When Ti(N(CH3)2)2CpN adsorbed on N/Ti-terminated TiN(100) is calculated with rev-vdW-DF2, the net Bader charge of the adsorbate is -1.20 e, the change in work function due to adsorption of one adsorbate per 1.34 nm² is 0.67 eV and the highest-frequency harmonic mode of the adsorbate is 3125 1/cm.

When adsorbed BiCl₃ on bare Cu(111) (coverage 1.14 per nm², intact) is calculated with r2SCAN+rVV10 (remark: at best metastable, as a reacted form is lower in r2SCAN+rVV10), the net Bader charge of the adsorbate is -0.42 e and the ΔWF on adsorption is -1.69 eV.

When Hf(NMe2)4 adsorbed on bare β-Ga2O3(010) (coverage 0.73 per nm², intact) is calculated with r2SCAN+rVV10 (remark: partly dissociated, with a bond stretched by over 18%; the surface is metastable, as it has a lower form; a bond of the surface opens), the net Bader charge of the adsorbate is 0.40 e and the vacuum-level change caused by the adsorbate is -1.43 eV.

We ran r2SCAN+rVV10 on SiMe3(OH) adsorbed on amorphous Al2O3 with 7.2 OH per nm² (coverage 0.90 per nm², intact) (remark: one small patch, and a learned potential made the glass; the surface is metastable, as it has a lower form) and found that its net Bader charge of the adsorbate is 0.02 e and its vacuum-level change caused by the adsorbate is -0.83 eV.

When cyclo[C(CH(CH3)2)CHCHC(CH3)(O)CHCH] adsorbed on Ru(10-15) is calculated with rev-vdW-DF2, the net Bader charge of the adsorbate is -0.93 e, the change in work function due to adsorption of one adsorbate per 1.69 nm² is -0.63 eV and the highest-frequency harmonic mode of the adsorbate is 3014 1/cm.

We ran rev-vdW-DF2 on NH₂N adsorbed on the Mo(110) surface and found that its net Bader charge of the adsorbate is -0.82 e, its change in work function due to adsorption of one adsorbate per 1.12 nm² is -0.62 eV and its highest-frequency harmonic mode of the adsorbate is 3405 1/cm.

We ran r2SCAN+rVV10 on acetic acid adsorbed on bare β-Mo2N(001) (coverage 0.69 per nm², intact) (remark: the surface is metastable, as it has a lower form) and found that its net Bader charge of the adsorbate is -1.01 e and its ΔWF on adsorption is -0.14 eV.

When the CH₃CH(C)CH₃ adsorbate on the Al/Co-terminated CoAl(110) facet is calculated with rev-vdW-DF2, the net Bader charge of the adsorbate is -0.74 e, the change in work function due to adsorption of one adsorbate per 0.91 nm² is -0.50 eV and the highest-frequency harmonic mode of the adsorbate is 3019 1/cm.

When NH3 adsorbed on AlN(0001), with NH2 on three in four of the top Al atoms and NH3 on the rest (coverage 1.00 per nm², intact) is calculated with r2SCAN+rVV10 (remark: the slab has an unscreened polarization field), the net Bader charge of the adsorbate is 0.03 e and the vacuum-level change caused by the adsorbate is -0.59 eV.

We ran r2SCAN+rVV10 on Hf(OEt)4 adsorbed on hydroxylated monoclinic ZrO2(-111), with 4.5 bridging OH per nm² (coverage 0.56 per nm², intact) (remark: a bond of the surface opens) and found that its net Bader charge of the adsorbate is -0.02 e and its vacuum-level change caused by the adsorbate is -0.30 eV.

When CH₂C(O)CHCCHCH adsorbed on the Rh(111) surface is calculated with rev-vdW-DF2, the net Bader charge of the adsorbate is -0.83 e, the change in work function due to adsorption of one adsorbate per 1.01 nm² is -0.64 eV and the highest-frequency harmonic mode of the adsorbate is 3067 1/cm.

When AlMe3 adsorbed on GaN(10-10), with one OH on each top Ga and one H on each top N (coverage 1.01 per nm², intact) is calculated with r2SCAN+rVV10, the net Bader charge of the adsorbate is 0.02 e and the vacuum-level change caused by the adsorbate is 0.71 eV.

We ran r2SCAN+rVV10 on Al(NMe2)3 adsorbed on α-cristobalite SiO2(101) with 2.4 OSiMe3 and 2.4 OH per nm² (coverage 0.61 per nm², intact) (remark: distant slab atoms move, so it may depend on the cell's size; one of several forms of this termination) and found that its net Bader charge of the adsorbate is 0.09 e and its vacuum-level change caused by the adsorbate is -0.16 eV.

When Zn(C₂H₅)₂ adsorbed on Ir(111) with an Zn precoverage of 15.5 nm⁻² (1.03 nm² cell) is calculated with rev-vdW-DF2, the net Bader charge of the adsorbate is -0.13 e, the adsorption-induced work function shift Δφ is -0.14 eV and the highest-frequency harmonic mode of the adsorbate is 2984 1/cm.

We ran r2SCAN+rVV10 on SiH2I2 adsorbed on bare Co(0001) (coverage 1.19 per nm², intact) (remark: at best metastable, as a reacted form is lower in r2SCAN+rVV10) and found that its net Bader charge of the adsorbate is 0.00 e, its ΔWF on adsorption is -1.48 eV and its magnitude of the net Hirshfeld spin moment on the adsorbate is 0.05 μB.

We ran rev-vdW-DF2 on star-C4 adsorbed on Si-terminated Mo3Si(110) (star-C4: three bare carbon atoms around a fourth) (remark: the surface itself rearranges) and found that its net Bader charge of the adsorbate is -3.36 e, its change in work function due to adsorption of one adsorbate per 1.35 nm² is 0.26 eV and its highest-frequency harmonic mode of the adsorbate is 1197 1/cm.

We ran rev-vdW-DF2 on Ta(CH3C(CH2)(CH3)N)(N(CH3)2)3 adsorbed on N-terminated ε-TaN(10-11) and found that its net Bader charge of the adsorbate is -0.59 e, its change in work function due to adsorption of one adsorbate per 1.96 nm² is -0.76 eV and its highest-frequency harmonic mode of the adsorbate is 3052 1/cm.

We ran rev-vdW-DF2 on atomic C adsorbed on Co/Si-terminated CoSi(100) precovered with 15.4 Si per nm² (1.17 nm² cell) (remark: the surface itself rearranges) and found that its net Bader charge of the adsorbate is -2.63 e, its adsorption-induced work function shift Δφ is -0.04 eV and its highest-frequency harmonic mode of the adsorbate is 781 1/cm.

We ran rev-vdW-DF2 on SiI₂OCH(CH₂N(CH₃)₂)(CH₃)* on Ni-terminated δ-Ni₂Si(100) (b < a < c setting) and found that its net Bader charge of the adsorbate is 0.12 e, its change in work function due to adsorption of one adsorbate per 1.57 nm² is -0.74 eV and its highest-frequency harmonic mode of the adsorbate is 3071 1/cm.

We ran r2SCAN+rVV10 on ZnMe2 adsorbed on hydroxylated bixbyite In2O3(111), with 3.4 bridging OH per nm² (coverage 0.56 per nm², intact) (remark: at best metastable, as a reacted form is lower in r2SCAN+rVV10) and found that its net Bader charge of the adsorbate is -0.02 e and its vacuum-level change caused by the adsorbate is 0.20 eV.

When butanal adsorbed on amorphous Si2N2O with 1.7 NH2, 3.4 OH and 3.4 NH per nm² (coverage 0.85 per nm², intact) is calculated with r2SCAN+rVV10 (remark: one small patch, and a learned potential made the glass; the surface is metastable, as it has a lower form), the net Bader charge of the adsorbate is -0.42 e and the vacuum-level change caused by the adsorbate is -0.31 eV.

We ran rev-vdW-DF2 on CH₃CH(CH₃)NCHCNC(CH₃)CH₃ adspecies on the Si termination of NiSi₂(111) and found that its net Bader charge of the adsorbate is -2.19 e, its change in work function due to adsorption of one adsorbate per 1.54 nm² is -0.80 eV and its highest-frequency harmonic mode of the adsorbate is 3022 1/cm.

When the IrI adsorbate on the Al/Ir-terminated IrAl(110) facet is calculated with rev-vdW-DF2, the net Bader charge of the adsorbate is -1.18 e, the change in work function due to adsorption of one adsorbate per 1.02 nm² is 0.16 eV and the highest-frequency harmonic mode of the adsorbate is 225 1/cm.

We ran rev-vdW-DF2 on CH adspecies on the Si termination of TaSi₂(101̄2) and found that its net Bader charge of the adsorbate is -1.72 e, its change in work function due to adsorption of one adsorbate per 1.53 nm² is -0.08 eV and its highest-frequency harmonic mode of the adsorbate is 3037 1/cm.